Simulation summary

[r2SCAN+U] NiTlF6 in P-1: Js = 0.11 T
[r2SCAN] PuFrF6 in R-3: Js = 0.22 T